{"compound": "bixbyite In2O3", "system": "Nb dopant on an In site, charge +2, on the In site with 6 O at 2.13 to 2.23 Å, atom: O with 1 Nb at 1.96 Å and 3 In at 2.27 to 2.37 Å, 2.0 Å from the defect", "method": "PBEsol ΔSCF on r2SCAN geometries", "remark": "such values missed their lab check", "O 1s binding energy shift with respect to the pristine bulk [eV]": 1.13}